Crystal, System, Method, Remark, Result
bare RuAl(110), "surface Ru atom (bonded to 6 Al and 4 Ru, and to N of the adsorbate; 0.1 Å above the adsorbate-free surface's top heavy atom) beside intact adsorbed NH3, coverage 1.00 per nm²", PBEsol ΔSCF on r2SCAN+rVV10 geometries, "its lab check passed, but had no case like this", ΔEB(Ru 3d5/2) relative to the substrate line 0.21 eV
amorphous SiO2 with 4.1 OH per nm², "Ru atom (in a molecule with no bond to the surface; bonded to 7 C) of intact adsorbed tricarbonyl(1,3-cyclohexadiene)ruthenium, coverage 0.69 per nm²", r2SCAN ΔSCF on r2SCAN+rVV10 geometries, "not checked against measurements; one small patch, and a learned potential made the glass; the surface is metastable, as it has a lower form; less sure for a transition metal in a compound", core-level Ru 3d5/2 binding-energy shift (relative to Ru bonded to 7 C in gaseous Ru(chd)(CO)3) -0.28 eV; initial-state part of the Ru 3d5/2 shift (relative to Ru bonded to 7 C in gaseous Ru(chd)(CO)3) 0.41 eV; final-state (screening) part of the Ru 3d5/2 shift (relative to Ru bonded to 7 C in gaseous Ru(chd)(CO)3) -0.69 eV